First-principles data

formula; symmetry; case; method; surface energy [J/m²]
LiCaFeN2(001) slab; No. 12; -; r2SCAN meta-GGA; 0.91
TiNiPt6(201) slab; No. 123; -; r2SCAN meta-GGA; 1.91
BeGeN2(120) slab; No. 33; -; r2SCAN+rVV10; 2.33
MgRhSb; F-43m; (110) surface; r2SCAN meta-GGA; 1.03
FeCo6(0001) slab; No. 148; -; r2SCAN meta-GGA; 2.43
C49 TiSi2(131) slab; No. 63; -; r2SCAN meta-GGA; 1.64
Ti5TaOs4(11-26) slab; No. 166; -; r2SCAN meta-GGA; 2.92
ScHf4NbSi4(210) slab; No. 83; -; r2SCAN meta-GGA; 2.12
orthorhombic SrZrO3(101) slab; No. 62; -; r2SCAN meta-GGA; 1.26
Au2SnSeS2; Cmc21; (100) surface; r2SCAN+rVV10; 0.19
Sc2Ni3Si4; Cmce; (010) surface, no spin; r2SCAN meta-GGA; 1.83
C4H4N2(101) slab; No. 58; -; r2SCAN+rVV10; 0.13